{"compound": "Ca-Zn-Ag compound Ca8Zn3Ag", "space_group": "#89", "method": "HSE06", "formation energy per atom [eV per atom]": -0.15}
{"compound": "InSbO3", "space_group": "R3m", "method": "HLE17", "mh* (harmonic average over directions) [m₀]": 2.336}
{"compound": "NbTa7", "space_group": "P4/mmm", "method": "r2SCAN", "atomic volume [Å³/atom]": 18.0}
{"compound": "Ti-Rh compound Ti2Rh", "space_group": "#139", "system": "-3.6% biaxial strain parallel to (001)", "method": "HISS", "theoretical band gap [eV]": 0.00, "observed": "unstrained Ti2Rh (phase not stated): band gap = 0 eV (a metal, no gap)"}
{"compound": "NiAuSn4", "space_group": "P4/mmm", "method": "PBEsol", "resistivity ρ at 300 K [μΩ cm]": 13.6}
{"compound": "Cd2Hg2SeTe3", "space_group": "#38", "method": "PET-OMat-S (machine-learned potential)", "atomic volume [Å³/atom]": 35.1}
{"compound": "magnesium nickel oxide MgNi2O3", "space_group": "#12", "method": "PBEsol", "remark": "doubtful", "electron band mass [m₀]": 1.47}
{"compound": "L12 Rh3Zr", "method": "PBEsol", "remark": "without LO-TO splitting", "highest Γ-point phonon frequency [cm⁻¹]": 216}
{"compound": "ZnMoF6", "space_group": "R-3", "method": "r2SCAN", "lowest q = 0 optical phonon frequency ν_opt (minus sign if imaginary) [cm⁻¹]": 115.9}
{"compound": "ordered Mg0.6Zn0.4Te", "space_group": "#119", "system": "+0.75% [001] uniaxial strain", "method": "HSE06", "theoretical direct gap Eg,dir [eV]": 2.622}
{"compound": "magnesium tin nitride", "space_group": "#122", "system": "-2% [100] uniaxial strain", "method": "r2SCAN", "elastic strain energy [meV/atom]": 1.608, "uniaxial stress (+ tensile, − compressive) [GPa]": -1.694}
{"compound": "strontium scandium oxide Sr3Sc2O6", "space_group": "#139", "method": "rigid-ion Morse (force field)", "B0 [GPa]": 106}
{"compound": "Ag3Sn4", "space_group": "R-3m", "method": "WC", "formation energy per atom [eV per atom]": 0.04}
{"compound": "chalcopyrite Ga0.5Al0.5As", "method": "PET-MAD-S 1.6 (machine-learned potential)", "atomic volume [Å³/atom]": 22.9}
{"compound": "ZrHf2CN2", "space_group": "#107", "method": "PBEsol", "lowest q = 0 optical phonon frequency ν_opt (minus sign if imaginary) [cm⁻¹]": 135.9, "e-ph resistivity at 300 K (I ∥ ab) [μΩ cm]": 10.50, "phonon-induced electrical resistivity in the c direction at 300 K [μΩ cm]": 16.37, "λep": 0.456, "mean free path of electrons at 300 K [nm]": 9.130}
{"compound": "CaInICl2", "space_group": "Cmc21", "method": "vdW-DF-cx", "remark": "doubtful", "electron band mass [m₀]": 2.96}
{"compound": "Mg-La-Y compound MgLaY", "space_group": "#107", "method": "r2SCAN", "atomic volume [Å³/atom]": 31.4}
{"compound": "silver lead aluminum telluride AgPbAlTe3", "space_group": "#8", "method": "r2SCAN", "remark": "without LO-TO splitting", "highest Γ-point phonon frequency [cm⁻¹]": 317}
{"compound": "ordered Mg0.5Hg0.5O", "space_group": "#166", "system": "pressurized to 4 GPa", "method": "PBEsol", "theoretical band gap [eV]": 1.72}
{"compound": "V-Cu-Ir compound V2Cu3Ir3", "space_group": "#187", "system": "with the lattice vectors of V2Ru3Ir3", "method": "r2SCAN", "electronic DOS in a window of about ±0.2 eV centered on the Fermi energy [states/eV per atom]": 0.654}
{"compound": "Ga2AlB2As5", "space_group": "Cm", "method": "MACE-MPA-0 (machine-learned potential)", "lowest q = 0 optical phonon frequency ν_opt (minus sign if imaginary) [cm⁻¹]": 64.54}
{"compound": "Ti5Pb", "space_group": "Cmmm", "method": "PBEsol+DMFT", "max. long-lived d moment (PM state) [μ_B]": 0.570, "largest instantaneous d-shell moment m_inst [μ_B]": 1.739, "quasiparticle mass enhancement 1/Z": 1.342}
{"compound": "Hf-Cr compound Hf4Cr", "space_group": "#87", "method": "HSE06", "atomic volume [Å³/atom]": 20.6}
{"compound": "La2S2HF", "space_group": "#187", "method": "r2SCAN", "ε∞ (isotropic average)": 5.901, "direction-averaged n(0)": 2.429, "Δn (ne − no)": -0.027}